First-principles data

Q: What does HISS give for a (0 0 1)-oriented surface of Ru12W (Im-3, #204) (7.1 Å thick)?
A: The computed band gap is 0.00 eV.

Q: What does r2SCAN give for CdBaOS (P6_3mc, #186)?
A: The computed band gap is 2.40 eV.